Computed values

With r²SCAN, we obtain for the (110) Hg2P3Cl surface (space group C2/c) (top layer P, then Hg) a theoretical gap at face of 1.38 eV.

Calculations on the (102) surface of HgZnTe2 (space group I-42d) (ending in Te over Hg2Zn2Te2) with r2SCAN+rVV10 yield a theoretical gap at face of 0.59 eV.

Calculations on the (101) surface of BaCuSeF (space group P4/nmm) (ending in Ba over CuF) with r²SCAN yield a theoretical gap at face of 1.34 eV.

Calculations on the (111) Zn2Te3O8 surface (space group C2/c) (top layer Te, then ZnO3) with r²SCAN yield a theoretical gap at face of 3.89 eV.

Calculations on the (101) surface of MgZnPtO4 (space group Imma) (ending in half a plane of Mg over Zn) with r²SCAN yield a theoretical gap at face of 1.13 eV.

Calculations on the (010) SrCaSn2O6 surface (space group Pmn2_1) (top layer 2 O, then SrO) with r²SCAN yield a theoretical gap at face of 2.11 eV.

Calculations on the (100) surface of rutile-type PdF2 (space group P42/mnm) (ending in F over Pd) with r²SCAN yield a theoretical gap at face of 0.56 eV.

Calculations on the (010) surface of CoGeS (space group P21/c) (ending in GeS over Co) with r²SCAN yield a theoretical gap at face of 0.00 eV.

With r²SCAN, we obtain for the (010) ε-vanadyl phosphate surface (space group Cc) (top layer a half-occupied layer of O, then V) a theoretical gap at face of 1.62 eV.

With r2SCAN+U, we obtain for the (011) ZnNi4O5 surface (space group Immm) (top layer a half-occupied layer of Zn, then O) a theoretical gap at face of 1.62 eV.

With r²SCAN, we obtain for the (011) Dy2Cu(SO4)2(TeO3)2 surface (space group P-1) (top layer a half-occupied layer of O, then a half-occupied layer of S2O2, O, a half-occupied layer of O and Dy) (remark: 4f levels left out) a theoretical gap at face of 1.68 eV.

Calculations on the (001) BaAu2SnS4 surface (space group C222_1) (top layer a half-occupied layer of Ba, then S) with r2SCAN+rVV10 yield a theoretical gap at face of 0.97 eV.

Calculations on the (001) surface of Gd2Zn(SO4)2(TeO3)2 (space group P-1) (ending in half a plane of Zn over O) with r²SCAN yield a theoretical gap at face of 3.85 eV.

Calculations on the (20-1) surface of Sr2Bi2O2Se3 (space group C2/m) (ending in Se over Bi) with r²SCAN yield a theoretical gap at face of 1.48 eV.

Calculations on the (130) Ca2BiVO6 surface (space group Cmc2_1) (top layer CaO, then O) with r²SCAN yield a theoretical gap at face of 2.96 eV.

Calculations on the (010) C4H3KN2O4 surface (space group C2/c) (top layer O, then H) with r2SCAN+rVV10 yield a theoretical gap at face of 3.22 eV.